Simulation summary

silver(I) sulfide (space group Cmcm, #63) by DFT-PBEsol => lowest Γ-point phonon frequency excluding acoustic modes (imaginary reported as negative) 30.04 1/cm
InGaN2 (space group P3m1, #156), -3% uniaxial deformation along [1-100] by DFT-PBE => lowest Γ-point phonon frequency excluding acoustic modes (imaginary reported as negative) 101.7 1/cm
CsSnI2Br (space group P4/mmm, #123), +1.6% biaxial strain parallel to (001) by DFT (LDA) => lowest Γ-point phonon frequency excluding acoustic modes (imaginary reported as negative) -67.54 1/cm
Cd2HgS3 (space group Imm2, #44) by Stillinger-Weber (force field) => lowest Γ-point phonon frequency excluding acoustic modes (imaginary reported as negative) 85.81 1/cm